HSE06 (partly with r2SCAN force constants) + T-matrix and Boltzmann transport predicts that substitutional Y on the Zn site in O1 Zn1 (charge +1, no free-carrier scattering, 1e20 defects/cm³) (remark: the same calculation in r2SCAN missed its lab check on dopants that give free carriers; the defect's scattering is probably a little low) has an average phonon-defect scattering rate at 1.5 THz due to force-constant changes only of 22 ns⁻¹, an average phonon-defect scattering rate at 2 THz due to force-constant changes only of 66 ns⁻¹, an average phonon-defect scattering rate at 3 THz due to force-constant changes only of 38 ns⁻¹ and an average phonon-defect scattering rate at 4 THz due to force-constant changes only of 23 ns⁻¹.
ωB97M-V//r2SCAN+rVV10 gives tricarbonyl(cycloheptatriene)molybdenum adsorbed on a full inhibitor layer of acetic acid (bound by AcOH + OH* → C2H3O2* + H2O; 3.4 per nm²), less one molecule per cell, on amorphous SiO2 with 4.1 OH per nm² (1.45 nm² cell) (remark: not checked against measurements; one patch of a glass that a learned potential made; the slab has a lower form) an E_ads of the molecule (negative = bound) of -0.83 eV.
ωB97M-V//ωB97X-D3(BJ) gives gaseous LaCl(NCO) (name: chloro(isocyanato)lanthanum) (remark: not checked against measurements) an adiabatic electron affinity of 1.37 eV.
transition-state theory on r2SCAN+rVV10 predicts that the reaction Ru(C6H6)(chd) → Ru(chd)* + C6H6* (Ru(C6H6)(chd) = (benzene)(1,3-cyclohexadiene)ruthenium) at a full inhibitor layer of acetic acid (bound by AcOH → C2H3O2* + ½ H2; 7.6 per nm²), less one molecule per cell, on pristine Ru(0001) (1.57 nm² cell, gas at 10 Pa) (remark: not checked against measurements; a structure isn't fully relaxed; a surface atom is drawn up, over an unknown barrier; from a constrained structure, not a true saddle; its electronic state is in doubt; the final products' energy is unknown; with estimated vibrations) has a log10 of the net rate per site in s⁻¹ at 150 °C, ignoring competing reactions of -78.6, a log10 of the net rate per site in s⁻¹ at 250 °C, ignoring competing reactions of -64.0 and a log10 of the net rate per site in s⁻¹ at 350 °C, ignoring competing reactions of -54.0.
r2SCAN+rVV10//rev-vdW-DF2 predicts that the reaction MoF6* + Si* → MoF5* + SiF* on Si-terminated Mo3Si(110) (remark: this method puts whole depositions too far uphill) has an energy change of the surface reaction, each species adsorbed on its own of -1.07 eV.
r2SCAN+rVV10 predicts that HNMe2 adsorbed on fluorinated monoclinic HfO2(-111), with 18.3 F per nm² (coverage 0.76 per nm², intact) (remark: the surface is metastable, as it has a lower form; a bond of the surface opens) has a net charge of the adsorbed species by Bader partitioning of 0.16 e and an adsorption-induced vacuum level shift of -0.64 eV.
DFT-r2SCAN predicts that H_O in low-density a-InGaZnO4 (5.24 g/cm³) (charge -1, with H bonded to Zn at 1.57 Å, In at 2.09 Å, and 2.77 Å from the nearest O) (remark: a learned potential made the glass; this method's wavenumbers just missed their lab check) has a highest hydrogen mode frequency, harmonic of 1687 cm^-1 and a Bader charge of the hydrogen atom of -0.41 e.
PBEsol on r2SCAN+rVV10 geometries gives rutile-phase TiO2 doped substitutionally with 1 Al in place of Ti and interstitially with 1 H per 8 formula units (lowest arrangement found, (101) film clamped to the lattice of SnO2, space group P1, the ideal rutile cell's axes) (remark: not checked against measurements; for one orientation of the dopants) a mean Z*_aa(Al) of 3.50 e, a site-averaged b-axis Born effective charge of aluminum of 3.56 e, an average Born effective charge of Al along the c axis of 3.94 e, a mean Z*_aa(Ti) of 5.17 e, a site-averaged b-axis Born effective charge of titanium of 5.03 e and an average Born effective charge of Ti along the c axis of 6.79 e.
rev-vdW-DF2 gives CH3CCH2N(CH3)CH3(ads) on NiSi(111) with Ni/Si termination a net charge of the adsorbed species by Bader analysis of -1.25 e, a work function change upon adsorption at one adsorbate per 1.16 nm² of -1.24 eV and a harmonic ν_max of the adsorbate of 3041 cm^-1.
RPBE//r2SCAN+rVV10 predicts that the reaction pyridine → C5H4N* + H* (by C-H scission) on pristine Mo(110) (1.12 nm² cell) (remark: r2SCAN+rVV10 missed its lab check on barriers) has an activation energy from the adsorbed state of 0.80 eV and a TS energy relative to separated reactants of -0.49 eV.
DFT-PBEsol gives the band of the rock of CH3 bonded to Si (the highest in wavenumber of 3 such; 3 modes per cell) at the reacting site after the step N-H* + SiMe3(NMe2) → N-SiMe3* + HNMe2 on Si(100)-(2×1):H,NH2 (one of each per dimer, NH2 at the same end of every dimer in a row) (1.2 nm² cell) (remark: not checked against measurements; the product may have lower forms) an infrared intensity per cell for polarization perpendicular to the surface of 45 km/mol.
DFT-r2SCAN predicts that Ti_Hf near the a-HfO2/a-SiO2 interface (0.4 Å into the amorphous HfO2 from interface 2, at a site bonded to 7 O) (remark: one site in one model; the glass itself may hold the carrier; includes a wider rearrangement of the stack; not converged with the cell's size; the same calculation in HSE06 missed its lab check) has a (-1/-3) charge transition level above the VBM of amorphous HfO2 of 3.83 eV and a (-3/-4) charge transition level above the VBM of amorphous HfO2 of 4.44 eV.
ωB97M-V//ωB97X-D3(BJ) gives gaseous GeMe2(CH2tBu) (name: dimethyl(neopentyl)germanium) (remark: not checked against measurements) an adiabatic ionization potential of 5.98 eV.
DFT-HSE06 predicts that an Al atom (bonded to 4 O at 1.73 to 1.80 Å; 2.4 Å from the defect's centre; 0.9 Å into the amorphous Al2O3 from the interface) at interstitial H (charge +1; 0.4 Å into the amorphous Al2O3 from the interface) in a stack of all-amorphous Al2O3-on-SiO2 stack (remark: one small model of the interface) has a ground-state intrinsic atomic orbital (IAO) charge on the aluminum atom of 1.40 e.
scalar-relativistic CCSD(T) gives a neutral Be atom interacting with a neutral Cs atom in vacuum (lowest electronic state found, relative to the separate atoms) (remark: not checked against measurements) an interatomic potential energy U(r) at r = 1.5 Å of 11.47 eV, an interatomic potential energy U(r) at r = 1.6 Å of 8.527 eV, an interatomic potential energy U(r) at r = 1.8 Å of 5.185 eV, an interatomic potential energy U(r) at r = 2 Å of 3.357 eV, an interatomic potential energy U(r) at r = 2.2 Å of 2.149 eV and an interatomic potential energy U(r) at r = 2.4 Å of 1.349 eV.
DFT (LDA) predicts that P42/nmc tetragonal HfO2 containing 6.25% scandium and 6.25% tantalum on the metal sites (stress-free, one quasi-random Hf28Sc2Ta2O64 cell) (remark: not checked against measurements; the cell is held, and may deform if free) has a ⟨ε_∞⟩ of 5.27.
r2SCAN with semicore states predicts that an O atom (bonded to 3 Ga at 1.89 to 2.00 Å) in gallium zinc oxide (amorphous, 5 Ga per 1 Zn) (defect-free, quenched sample 1) (remark: such values missed their lab check; a learned potential made the glass) has a ¹⁷O quadrupole coupling constant (C_Q) of 5.68 MHz.
RPA@PBEsol//r2SCAN+rVV10 predicts that SiCl4 adsorbed on bare GaN(10-10) (coverage 1.01 per nm², intact) (remark: not checked against measurements; at best metastable, as a reacted form is lower in r2SCAN+rVV10) has an adsorption energy, defined as E(adsorbate/surface) − E(surface) − E(free adsorbate) of -0.45 eV.
r2SCAN+rVV10 gives P21/c ZrO2 with 3.12% of the cations replaced by Sr, charge-balanced by O vacancies at 1.56% site concentration (stress-free, one quasi-random Zr31SrO63 cell) an average clamped static dielectric constant of 19.9, a lowest principal static dielectric constant at constant strain of 16.4, a middle eigenvalue of the static dielectric tensor at fixed strain of 21.0 and a largest principal static relative permittivity ε^S of 22.2.
r2SCAN+rVV10 with HSE06 band edges predicts that substitutional Bi on the S site in 2H-WS2 (remark: such peaks were too low in GaN; this method missed its lab check on levels) has an emission peak energy for radiative electron capture in charge state 0 of 1.20 eV.
B2GP-PLYP-D3(BJ)//ωB97X-D3(BJ) predicts that the gas-phase dissociative electron attachment e⁻ + RhBr(CO)3 → RhBr(CO)2⁻ + CO (remark: not checked against measurements) has a thermodynamic energy threshold E_thr at 0 K of -1.05 eV.
B2GP-PLYP-D3(BJ)//ωB97X-D3(BJ) predicts that the gas-phase dissociative ionization e⁻ + Hf(SiCl3)Cl3 → HfCl3⁺ + SiCl3 + 2 e⁻ (remark: not checked against measurements) has a thermodynamic energy threshold E_thr at 0 K of 10.63 eV.
HISS predicts that V_O with H and F added, near the amorphous HfO2/amorphous In2O3 interface (0.6 Å into the amorphous In2O3 from interface 1) (remark: one site in one model; not checked against measurements) has a binding energy (positive if bound) relative to a free H atom and a free F atom (charge 0 before and after) of 7.09 eV.
scalar-relativistic ωB97M-V gives a neutral Ir atom interacting with a neutral Tl atom in vacuum (lowest electronic state found, spin-unrestricted) (remark: unlike r2SCAN's) a net number of unpaired electrons at 0.45 Å of 2 and a net number of unpaired electrons at 1.8 Å of 0.00.
ωB97M-V without VV10//ωB97X-D3(BJ) predicts that gaseous SbI (name: antimony monoiodide) (remark: not checked against measurements) has an electronic contribution to the mean static polarizability of 11.8 Å3.
DFT-r2SCAN gives an In atom (bonded to 5 O; 2.98 Å from the defect) at an O vacancy holding one H (charge -1; as H on metal; the missing O was bonded to 3 In and 1 Ga; nearest metals Ga at 1.3 Å, In at 1.7 Å, In at 2.6 Å, In at 2.6 Å and In at 3.7 Å) in indium gallium oxide (amorphous, 3 In per 1 Ga) (remark: such values missed their lab check, which had only other elements; a learned potential made the glass; metals trap two of the electrons, and in HSE06 such forms are almost never as stable as charge +1) a QCC C_Q for In-115 of 373 MHz and a quadrupole asymmetry parameter η of 0.41.
r2SCAN-D4//ωB97X-D3(BJ) gives the gas-phase dissociation BCl(NMe2) → BCl + NMe2 (remark: not checked against measurements) a bond dissociation energy (BDE) at 0 K of 3.86 eV.
LAK on r2SCAN geometries gives an O atom (bonded to 4 In; 3.55 Å from the defect) at interstitial H (charge -1; as a hydroxyl; nearest metals In at 2.5 Å, In at 2.8 Å, In at 2.8 Å, In at 3.1 Å and In at 3.4 Å) in amorphous In-Zn oxide (In:Zn = 2:1) (remark: such values missed their lab check; a learned potential made the glass; metals trap two of the electrons, and in HSE06 such forms are almost never as stable as charge +1; includes a lasting rearrangement of the glass) a ¹⁷O quadrupole coupling constant (C_Q) of -1.78 MHz.
DFT-r2SCAN gives Al at the Σ5 (210)[001] symmetric tilt grain boundary in fcc Rh (one solute atom per 0.81 nm²) (remark: this method missed its lab check) a lowest segregation energy, referenced to a substitutional site in bulk Rh (negative values favour segregation) of -0.28 eV.
rev-vdW-DF2 predicts that the band of the O-H stretch of OH bonded to two Zr (the higher in wavenumber of 2 such; one mode per cell) at the reacting site after the step O-H* + HfCl4 → O-HfCl3* + HCl on hydroxylated (-111) surface of monoclinic ZrO2 with 4.5 bridging OH groups per nm² (1.3 nm² cell) (remark: the product may have lower forms) has a d_avg of the bonds involved in the stretching mode of 0.975 Å.
r2SCAN on PBEsol geometries predicts that randomly located hydrogen interstitial defects (H_i) in W (Im-3m) (6.0 per 100 lattice sites) has an approximate W share of the projected DOS at the Fermi level of 100 % and an approximate H share of the projected DOS at the Fermi level of 0.0 %.
binary-encounter-Bethe (BEB) theory on Hartree-Fock orbitals with an ωB97M-V threshold gives gaseous Ga(acac) (name: (acetylacetonato)gallium) (remark: not checked against measurements) a peak value of the total electron ionisation cross-section Q_ion of 16.4 Å² and an electron energy at the ionization cross section maximum of 82 eV.